Computed values

α-cristobalite SiO2(101) with 4.9 single silanols per nm², reaction O-Mn(C5H5)* + H2S → O-Mn(SH)* + CpH (co-reactant's ligand exchange; following O-H* + MnCp2 → O-Mn(C5H5)* + CpH; the grafted Mn is bonded to one O and one OH of the surface), 1.63 nm² cell
functional: r²SCAN+rVV10
remark: this method missed its lab check on barriers; the reference surface isn't in its lowest form; the reference surface relaxed to a lower form
activation barrier from the adsorbed state: 0.37 eV
ΔE_TS with reactants at infinite separation as reference: -0.15 eV
reverse activation barrier measured from the adsorbed final state: 0.77 eV
max(E_j − E_i) over all states i and later states j of the reaction path, including the desorbed state: 0.82 eV